{"compound": "BaPt2S3", "space_group": "P41212", "method": "a search for surface states (r2SCAN)", "remark": "may differ on a face or cut of like energy", "calculated total in-gap energy width of surface states [eV]": 1.25}
{"compound": "stannite ZnCu2GeS4", "space_group": "I-42m, #121", "system": "face: (1 0 2)", "method": "a search for surface states (r2SCAN+rVV10)", "calculated total in-gap energy width of surface states [eV]": 0.25, "calculated in-gap extent of occupied surface states above the bulk VBM [eV]": 0.00, "calculated extension of empty surface states into the gap from the conduction band edge [eV]": 0.25}
{"compound": "CuDySrSe3", "space_group": "Pnma, #62", "system": "face: (0 0 1)", "method": "a search for surface states (r2SCAN)", "remark": "4f levels left out", "calculated total in-gap energy width of surface states [eV]": 0.23, "calculated in-gap extent of occupied surface states above the bulk VBM [eV]": 0.17, "calculated extension of empty surface states into the gap from the conduction band edge [eV]": 0.06}
{"compound": "BaSr2MgSi2O8", "space_group": "P-3m1", "system": "face: (1 1 0)", "method": "a search for surface states (r2SCAN)", "calculated total in-gap energy width of surface states [eV]": 1.72, "calculated in-gap extent of occupied surface states above the bulk VBM [eV]": 0.54, "calculated extension of empty surface states into the gap from the conduction band edge [eV]": 1.19}